| crystal | symmetry | method | K_0 [GPa] |
|---|---|---|---|
| Y3BiSb2 | #71 | r2SCAN+rVV10 | 64 |